[r²SCAN] Fe2Pd8Au(1 0 0) slab (space group #12), film thickness 13.2 Å (remark: doubtful): electron spin polarization in an energy window around EF = -44.68 %
[HSE06] Cu2Ti3CrS8 (space group R-3m), Sb substituting for S (next to 1 Cu and 3 Ti), 1 in 16 (remark: not the ground state; doubtful): electron spin polarization in an energy window around EF = 40.98 %, net spin magnetic moment per cell = 6.842 μB
[LDA] CsMnAs (space group P4/nmm), neutral Mn-on-As antisite, 24-atom cell: electron spin polarization in an energy window around EF = 3.39 %, net spin magnetic moment per cell = 5.337 μB, largest local spin magnetic moment μ_spin = 3.231 μB
[GGA-PBEsol] ScTi4In5(1 1 0) slab (space group #123), film thickness 8.5 Å (remark: doubtful): electron spin polarization in an energy window around EF = 3.21 %, largest local spin magnetic moment μ_spin = 0.509 μB
[GGA-PBEsol] MgNi2O4 (space group #12), Zn substituting for Ni (site 1 of 3), 1 in every 8 substituted: electron spin polarization in an energy window around EF = 76.13 %, net spin magnetic moment per cell = 5.98 μB, largest local spin magnetic moment μ_spin = 0.777 μB
[r²SCAN+rVV10] Zr3Co2Zn (space group P4/mmm), neutral Zn vacancy, 24-atom cell: electron spin polarization in an energy window around EF = 40.19 %, largest local spin magnetic moment μ_spin = 1.566 μB
[HISS] ScHfCo2 (space group P4/mmm), (110) surface, 6.6 Å film: electron spin polarization in an energy window around EF = 20.62 %, largest local spin magnetic moment μ_spin = 1.703 μB
[r²SCAN] SrCoGe2(11-20) slab (space group #166), film thickness 4.0 Å (remark: doubtful): electron spin polarization in an energy window around EF = -2.58 %
[r²SCAN] Sc5Co4Ga(1 1 0) slab (space group #123), film thickness 8.8 Å (remark: doubtful): electron spin polarization in an energy window around EF = -18.91 %
[GGA-PBEsol] DyCd2(11-20) slab (space group #191), film thickness 4.9 Å: electron spin polarization in an energy window around EF = -55.40 %, largest local spin magnetic moment μ_spin = 4.665 μB
[GGA-PBEsol] MoFeRhNi(1 0 0) slab (space group #119), film thickness 3.6 Å (remark: doubtful): electron spin polarization in an energy window around EF = -7.37 %
[HSE06] Mg3RuO6 (space group #148), Fe substituting for Ru (site 2 of 2), 1 in every 4 substituted: electron spin polarization in an energy window around EF = 66.73 %, net spin magnetic moment per cell = 8 μB, largest local spin magnetic moment μ_spin = 2.885 μB
[r²SCAN] Y2FeAl5Ga (space group #107) (remark: doubtful): electron spin polarization in an energy window around EF = -32.20 %, G_VRH = 34.75 GPa, Young's modulus (Voigt–Reuss–Hill average) = 91.90 GPa, highest Γ-point phonon frequency of the simulation cell = 355.3 cm^-1, largest local spin magnetic moment μ_spin = 2.183 μB, local orbital moment on the most magnetic species = 0.051 μB
[r²SCAN+rVV10] YMn2PN(1 0 0) slab (space group #63), film thickness 3.6 Å: electron spin polarization in an energy window around EF = 19.24 %, largest local spin magnetic moment μ_spin = 3.793 μB
[HSE06] Pd3Cu, (0001) surface slab, thickness ≈ 9 Å, Mn substituted for the outermost Cu: electron spin polarization in an energy window around EF = -43.56 %, largest local spin magnetic moment μ_spin = 4.504 μB
[optPBE-vdW] PdNi7 (space group #225), Cd substituting for Pd, 1 in every 4 substituted (remark: doubtful: the average over energy may be far from the value at the Fermi level itself, and can even change the other way): electron spin polarization in an energy window around EF = -59.07 %
[HSE06] Zr3Fe (space group P4/mmm), Mn substituting for Fe, 1 in 8 (remark: doubtful: the run may have ended in a false, metastable or unconverged electronic or spin state): electron spin polarization in an energy window around EF = -5.53 %, net spin magnetic moment per cell = 6.334 μB, largest local spin magnetic moment μ_spin = 1.975 μB
[HSE06] MgFe4Sn6(1 0 0) slab (space group #121), film thickness 9.8 Å (remark: doubtful): electron spin polarization in an energy window around EF = 5.51 %
[GGA-PBEsol] Y2Pt2Sn (space group #127), Fe substituting for Pt, 1 in every 12 substituted: electron spin polarization in an energy window around EF = -13.02 %
[GGA-PBEsol] MnPd12Au3 (space group P4/mmm), neutral Pd-on-Au antisite (site 1 of 2), 32-atom cell (remark: doubtful): electron spin polarization in an energy window around EF = 3.84 %, net spin magnetic moment per cell = 9.526 μB
[vdW-DF2] MnCo8 (space group I4/mmm), (001) surface, 6.9 Å film (remark: doubtful): electron spin polarization in an energy window around EF = -52.96 %
[MGGAC] YFe2Ga2C (space group #123), neutral C vacancy defect, supercell size: 24 atoms: electron spin polarization in an energy window around EF = 9.32 %, largest local spin magnetic moment μ_spin = 2.550 μB
[GGA-PBEsol] Hf3Cr2N5(1 1 0) slab (space group #139), film thickness 8.8 Å (remark: doubtful): electron spin polarization in an energy window around EF = 3.52 %
[r²SCAN] Fe2GaSi (space group #123) (remark: doubtful): electron spin polarization in an energy window around EF = -17.78 %